First-principles data

gaseous ScCl3(PMe3)⁻, doublet, anion of: trichloro(trimethylphosphine)scandium
functional: ωB97X-D3(BJ)
shortest Sc-Cl distance (center to ligand): 2.422 Å
longest Sc-Cl distance (center to ligand): 2.455 Å
Sc-P distance: 2.649 Å
smallest Cl-Sc-Cl angle: 113 degrees
largest Cl-Sc-Cl angle: 126 degrees
smallest Cl-Sc-P angle: 82 degrees